First-principles data

AlTi$_{2}$N (P6$_{3}$/mmc), H at a vacancy trap on the Ti sublattice, H coordinated by 1 Al and 2 Ti
functional: r²SCAN
minimum H-Al distance: 1.69 angstrom
minimum H-Ti distance: 1.89 angstrom
offset of the hydrogen atom from the closest occupied aluminum site (perfect-crystal position): 1.61 angstrom
distance from H to the nearest Ti vacancy: 1.7 angstrom

interstitial H at the (211) twin boundary in θ-CuAl2, 2.71 solute atoms per nm²
functional: r²SCAN
remark: may include another fault beside the boundary
minimum H-Al distance: 1.77 angstrom
segregation-induced normal expansion of the grain boundary, relative to the undecorated boundary: 0.05 angstrom